Computed values

Q: What does DFT-PBEsol give for the band of the rock of CH2 bonded to two C (mixed with the rock of CH3 bonded to C; one mode per cell) at the reacting site before the step O-Ru(EtCp)* + N2H4 → O-Ru(NHNH2)* + EtCpH (earlier: Ru(EtCp)(dmpd) binds at O-H and loses dmpd as Hdmpd; dmpd = 2,4-dimethylpentadienyl) on SiO2(101) (α-cristobalite, 4.9 single silanols/nm²) (lateral cell size 1.6 nm²) (remark: not checked against measurements; another conformer than in r2SCAN+rVV10)?
A: The integrated IR absorption intensity per cell, polarised along the surface normal is 2.7 km/mol.

Q: What does DFT-PBEsol give for F at the coincidence-type interphase boundary between (111)-oriented Cu and (0001)-oriented, Ta-terminated trigonal Ta2N (one solute atom per 0.72 nm², with Ta2N strained -1.2% and -1.2% to fit a 13:9 surface-cell match at 13.9° rotation) (remark: not checked against measurements; an idealized interface, with no sites tried inside the Ta2N)?
A: The min E_seg vs. substitutional solute in bulk Cu (E_seg < 0: segregation favored) is -1.14 eV.

Task: estimate the r2SCAN+rVV10 result for an isolated slab with 10 metal-atom layers built from bulk ferroelectric Pca21 HfO2 in the (101) orientation (polar c axis, bare surfaces) (remark: not checked against measurements; it may have no barrier to the lower form; only metastable).
Answer: magnitude of the in-plane relative cation–anion displacement in the middle of the slab 0.163 Å

Task: estimate the HSE06-D3(BJ)//r2SCAN+rVV10 result for the reaction Sn(OH)2* + 2 F* → Sn vacancy + SnF2(OH)2(g) at a top Sn atom (originally bonded to 6 F) on SnF4(001) (1.65 nm² cell) (remark: not checked against measurements).
Answer: etch product desorption energy 4.63 eV